Computed values

| crystal | symmetry | case | method | remark | result |
|---|---|---|---|---|---|
| In2S2Se | #166 | two-dimensional (2D) nanosheet, 1 layer | rMGGAC | doubtful: the run may have ended in a false, metastable or unconverged electronic or spin state | directionally averaged hole effective mass (harmonic mean) 0.501 m0 |
| PtKRbTe2 | #44 | - | TM | doubtful | directionally averaged hole effective mass (harmonic mean) 1.562 m0 |
| SnGeS3 | #14 | - | r2SCAN | - | directionally averaged hole effective mass (harmonic mean) 0.700 m0 |
| AlGe2Sb | I-42d | - | LDA | - | directionally averaged hole effective mass (harmonic mean) 0.073 m0 |
| K2SCl6 | #225 | - | PBEsol+D3(BJ) | - | directionally averaged hole effective mass (harmonic mean) 1.494 m0 |
| GaLaSe2 | #26 | - | MS0 | - | directionally averaged hole effective mass (harmonic mean) 0.372 m0 |
| InAlBaPo4 | #23 | - | PBEsol | - | directionally averaged hole effective mass (harmonic mean) 0.170 m0; G_VRH 13.86 GPa; Hill Young's modulus EH 34.78 GPa; highest zone-center phonon frequency of the computed cell 268.1 cm⁻¹; formation energy referenced to the I422 phases of BaAl2Po4 and BaIn2Po4 1.833 meV atom⁻¹; Poisson's ratio from the Hill-averaged bulk and shear moduli 0.254 |
| ordered In0.1Ga0.1Al0.8P0.8Sb0.2 | #5 | - | v2-sregTM | - | directionally averaged hole effective mass (harmonic mean) 0.345 m0 |
| PdCs2TeO6 | #164 | - | r2SCAN | doubtful | directionally averaged hole effective mass (harmonic mean) 5.727 m0 |
| Ag2CaSiSe4 | #23 | - | BLYP | - | directionally averaged hole effective mass (harmonic mean) 0.340 m0 |
| ordered AgIn0.5Ga0.5Se0.5Te1.5 | #1 | - | AM05 | doubtful: the gap is so narrow that the bands may be inverted | directionally averaged hole effective mass (harmonic mean) 0.079 m0 |
| Bi3Sr4Li4Sb | #107 | - | r2SCAN+rVV10 | - | directionally averaged hole effective mass (harmonic mean) 0.229 m0 |
| PtTeSe4 | #2 | two-dimensional (2D) nanosheet, 2 layers | rVV10 | doubtful | directionally averaged hole effective mass (harmonic mean) 0.567 m0 |
| ordered GaSe0.25S0.75 | #12 | two-dimensional (2D) nanosheet, 2 layers | rVV10 | - | directionally averaged hole effective mass (harmonic mean) 2.622 m0 |
| Th2S2SeH2 | #166 | two-dimensional (2D) nanosheet, 3 layers | TASK | doubtful | directionally averaged hole effective mass (harmonic mean) 1.021 m0 |
| Tl4CsI5 | #71 | - | r2SCAN | doubtful | directionally averaged hole effective mass (harmonic mean) 0.762 m0 |